Calculated properties

At the DFT-PBEsol level, Rh3InGaS2 [R-3m, #166] shows an elastic-constant Debye temperature T_D of 342.2 K.

At the DFT-PBEsol level, La3AuAg3 [Imm2, #44] shows an elastic-constant Debye temperature T_D of 161.7 K.

According to DFT-r2SCAN, BaAlAsPO8 [P3m1, #156] has an elastic-constant Debye temperature T_D of 437.4 K.

At the MACE-MPA-0 (machine-learned potential) level, InAsP2Se6 [P2_1, #4] (remark: doubtful: it relaxed to a cell whose proportions differ from the given one's by over 8%) shows an elastic-constant Debye temperature T_D of 103.1 K.

At the DFT-PBEsol level, Ti4MoBi [C2/m, #12] shows an elastic-constant Debye temperature T_D of 360.0 K.

At the DFT-PBEsol level, LaAu6 [C2/c, #15] shows an elastic-constant Debye temperature T_D of 154.4 K.

According to DFT-r2SCAN, MgY2Zn4 [C2/m, #12] has an elastic-constant Debye temperature T_D of 326.3 K.

According to DFT-r2SCAN, Ba2H2Br3Cl [Pm] has an elastic-constant Debye temperature T_D of 161.8 K.

At the PBEsol+D3(BJ) level, Ga2TeSe4 [I4/m] shows an elastic-constant Debye temperature T_D of 243.0 K.

According to DFT-PBEsol, Mo2AlC [R3m] has an elastic-constant Debye temperature T_D of 581.0 K.

At the DFT-r2SCAN level, AlGaP2Te4Se4 [P1, #1] shows an elastic-constant Debye temperature T_D of 172.3 K.

According to SevenNet-0 (machine-learned potential), In3Al2PAs4 [Imm2, #44] has an elastic-constant Debye temperature T_D of 248.5 K.